1. La₂NiPtO₆ (C2/m): r²SCAN (remark: not the ground state) largest spin moment on one atom 1.618 μB
2. CoNiCu (P4/nmm), (100) surface, 3.7 Å film: r2SCAN+SOC magnetic moment 0.92 μB per atom
3. Ga2AlB2P5 (Cm): PBEsol volume 16.3 Å³ per atom
4. Ga₂TeS, Si incorporated on the Ga sublattice (Si(Ga)) (next to 1 Ga, 1 S and 2 Te) in a sheet, 1 in 16: PET-MAD-S 1.6+D3(BJ) (machine-learned potential) substitution energy 1.27 eV
5. TaTe₃ (P2₁/m), sheet, 2 layers: optB86b-vdW work function 4.58 eV
6. Th5Pb3 (P63/mcm): r²SCAN lattice constant a 9.545 Å, lattice constant c 6.528 Å
7. ScZn2 (P63/mmc), neutral Zn vacancy (12-fold site), 36-atom cell, Zn-rich: r²SCAN formation energy 1.66 eV
8. CsNa₂H₂F (Immm), (010) slab, 4.6 Å film: r²SCAN ionization energy 4.37 eV
9. Mg₃ScAlSiO₈ (Cm): r²SCAN (remark: doubtful) hole mass (harmonic mean over directions) 2.490 m_e
10. Ti₂Fe₃Pt₄ (C2/m), (001) slab, 23.0 Å film: PBEsol surface energy 2.63 J/m²
11. CeRh₂Sn₂ (P4/nmm), (100) slab, 4.4 Å film: r2SCAN+SOC (remark: doubtful) work function 3.90 eV
12. GdTaO₄ (P2/c), (010) slab, 10.9 Å film: HISS (remark: doubtful: the k-points may have missed a band edge, or a crossing of bands) calculated band gap 6.47 eV
13. Rb₂NaHgF₆ (I4/m), (100) slab, 12.3 Å film: r2SCAN+SOC (remark: doubtful: it includes the strain energy of another functional's geometry) surface energy 0.39 J/m²
14. Pb₂Sn₄Se₅Te (P3m1), neutral Se vacancy (V(Se)) (site 4 of 5), 36-atom cell, from the pure elements: PET-OMat-S (machine-learned potential) formation energy 2.03 eV
15. chalcopyrite MgSiAs₂, vanadium incorporated on the Mg sublattice, 1 in 10: DD-r2SCANH net spin moment of the cell 3 μB, largest spin moment on one atom 2.532 μB
16. MgPd5Al4 (P4/mmm), (110) surface, 6.4 Å film: r2SCAN+D3(BJ) work function 4.66 eV